1. LaCr2CmO6 [Pmc2_1]: r2SCAN+U shifted to the HSE06 gap n (E ∥ a, λ = 589 nm) 2.23, refractive index at 589 nm for light polarized along b 2.25, RI at 589 nm (along c) 2.24